Calculated properties

Formula  Space group  Theory  Result
Ti2Ni9Si  P4/mmm  r2SCAN  per-atom electron population of the occupied Ti(3d) states 3.0; band center ε_3d − EF of occupied Ti states -2.99 eV; per-atom electron population of the occupied Ni(3d) states 8.9; band center ε_3d − EF of occupied Ni states -2.31 eV; per-atom electron population of the occupied Si(3p) states 3.1; band center ε_3p − EF of occupied Si states -5.23 eV
Sr2EuPtO6  P21/c  r2SCAN  per-atom electron population of the occupied Eu(5d) states 1.4; band center ε_5d − EF of occupied Eu states -3.12 eV; per-atom electron population of the occupied Eu(4f) states 6.2; band center ε_4f − EF of occupied Eu states -1.12 eV; per-atom electron population of the occupied Pt(5d) states 7.3; band center ε_5d − EF of occupied Pt states -4.42 eV